Simulation summary

HfZrO4 (space group Pc), Ge on Hf's site, net spin 1 μB at charge -1 and 0 μB at charge -2 / HSE (remark: one charge is never the lowest (negative U); the host also self-traps holes; such energies were too low in their lab check) / E_em for hole capture at q = -2 (vertical, if radiative): 2.32 eV / vertical photoionization energy for hole emission from charge state -1: 4.85 eV
hexagonal La2O3 (space group P-3m1, No. 164), C-on-La substitution (C_La), net spin 2 μB at charge -3 and 1 μB at charge -4 / HSE (remark: the same atoms are lower as another defect; the host also self-traps holes; such energies were too low in their lab check) / E_em for hole capture at q = -4 (vertical, if radiative): 3.23 eV